We ran PBEsol on the (311) fluorite protactinium(IV) oxide surface (8.1 Å thick layer) and found that its mean density of states in a window of roughly ±0.2 eV centred on EF is 1.423 states/eV per atom.